At the hybrid DFT (HSE06) level, Cs3NbPo4 (I-43m, no. 217) shows a computed electronic band gap of 1.73 eV.
According to DFT (r2SCAN), Ru3IrNiAl5 (P4mm) has a mean density of states in a window of roughly ±0.4 eV centred on E_F of 0.468 states/eV per atom.
According to DFT-LDA, NbW3Co4Ge4 (Pm, no. 6) (remark: doubtful: it includes the strain energy of another functional's geometry) has a ΔE_f of -0.21 eV per atom.
According to DFT (PBEsol), UIrSn (10-10) (P-62m, no. 189) (6.3 Å thin film) has an average nearest-neighbor distance ⟨d_NN⟩ of 2.733 Å, a film thickness (nucleus to nucleus) of 4.785 Å and a separation of the closest pair of atoms of 2.673 Å.
At the hybrid DFT (HSE06) level, a gold-for-palladium substitution (Au_Pd) (next to 2 Cr, 8 Pd and 2 Zn) in CrPd6Zn (Pmmm, no. 47) (1 out of 24) shows a mean density of states in a window of roughly ±0.4 eV centred on E_F of 0.533 states/eV per atom, a DOS spin polarization near E_F of -23.82 %, a total spin magnetic moment of the cell of 2.49 μB and a largest local magnetic moment (spin contribution) of 3.664 μB.
At the OFR2 level, Ni3Si4 (R-3m) shows a computed electronic band gap of 0.00 eV.
According to DFT (PBEsol), a neutral selenium vacancy (V_Se) (next to 2 Cd and 2 Zn) in Mg2CdZn2Se5 (I-4m2, no. 119) (30-site supercell, all Δμ = 0 relative to the elemental phases) has a defect formation energy of 2.74 eV.
At the DFT (r2SCAN) level, a neutral native zinc interstitial (Zn_i) in HgZn4STe4 (Cm, no. 8) (calculated in a cell of 30 atoms) shows a largest atomic shift in the host crystal of 2.467 Å.
According to DD-RSH-CAM, a neutral selenium-on-sulfur antisite defect (Se_S) (site 1 of 5) in Mo3S5Se (P3m1, no. 156) (calculated in a cell of 36 atoms) has a computed largest gap near E_F of 1.182 eV and a computed energy separation between the highest filled and lowest empty states of 1.182 eV.
According to HSEsol, a neutral tellurium-on-sulfur antisite defect (Te_S) (site 3 of 4) in Pt5S4Se3Te3 (P3m1, no. 156) (calculated in a cell of 45 atoms) has a mean density of states in a window of roughly ±0.4 eV centred on E_F of 0.171 states/eV per atom.
At the DFT (PBEsol) level, Mg2Cd4SSe5 (P1, no. 1) shows an orientationally averaged effective hole mass (harmonic average) of 0.368 m_e, a Voigt–Reuss–Hill shear modulus of 15.06 GPa, an aggregate Young's modulus Y (VRH) of 41.21 GPa, a maximum phonon frequency at Γ (simulation cell) of 325.8 cm⁻¹, an enthalpy of mixing ΔH_mix from the P31m end members Cd6SSe5 and Mg6SSe5 of 3.764 meV atom⁻¹ and a ν_H of 0.368.
According to DFT-LDA, the (110) surface of ScZrRuAg (P4mm) (4.5 Å film) has a mean density of states in a window of roughly ±0.2 eV centred on E_F of 0.751 states/eV per atom.
According to DFT-LDA, a chlorine-for-fluorine substitution (Cl_F) (2-fold site) in Zn2SiF8 (C2/m, no. 12) (1 out of 24) (remark: doubtful: it includes the strain energy of another functional's geometry) has a ΔE_sub of 3.42 eV.
At the LDA (VWN) level, CrCoNiPt (Pmmm, no. 47) (remark: doubtful: it includes the strain energy of another functional's geometry) shows an enthalpy of mixing ΔH_mix from the P4/mmm end members CrCoPt2 and CrCoNi2 of -3.655 meV atom⁻¹.
According to TM, a film with its surfaces parallel to the (110) planes of Mg4AgIn5 (approx. thickness 9 Å, Sn instead of the outermost In) has a mean density of states in a window of roughly ±0.2 eV centred on E_F of 0.383 states/eV per atom.
According to DFT (r2SCAN), Cd substituting for Cr in AgCrTiS4 (P2/m) (1 in 4) (remark: doubtful: the moment doesn't fit the electron count, so bands are partly filled on this k-mesh) has a total spin magnetic moment of the cell of 8.347 μB and a largest local magnetic moment (spin contribution) of 2.848 μB.